DFT results

With PBEsol on HSE06 geometries, we obtain for Ta at an interstitial site in silicon-I (charge +1, spin 1, about C3v symmetry, nucleus: Si with 4 Si at 2.33 to 2.46 Å and 1 Ta at 2.44 Å, 2.44 Å from the atom with the most spin) (remark: the ground state is unsure; sensitive to the k-mesh) a spin density integrated over the atom's Voronoi cell of 0.041 electrons. Calculations on Co at the Hf position in monoclinic hafnium dioxide (P2$_{1}$/c) (charge 0, spin 5/2, about C1 symmetry, nucleus: Hf with 7 O at 2.04 to 2.24 Å, 3.78 Å from the atom with the most spin) with PBEsol on HSE06 geometries (remark: a lower, rearranged state exists) yield a spin density integrated over the atom's Voronoi cell of 0.011 electrons. Calculations on F on C's site next to interstitial N in 4H-SiC (P63mc) (4H polytype, charge +1, spin 1/2, on the hexagonal site of C, about Cs symmetry, nucleus: F with 1 Si at 1.62 Å, part of the defect, 1.96 Å from the atom with the most spin) with r²SCAN on HSE06 geometries (remark: a lower, rearranged state exists) yield a spin density integrated over the atom's Voronoi cell of 0.086 electrons. With PBEsol on HSE06 geometries, we obtain for Pb on Si's site in α-quartz SiO2 (P3221) (charge +1, spin 1/2, about C1 symmetry, nucleus: Si with 4 O at 1.60 to 1.64 Å, 3.35 Å from the atom with the most spin) (remark: HSE06, which gave the structure, may spread the hole too far) a spin density integrated over the atom's Voronoi cell of -0.001 electrons.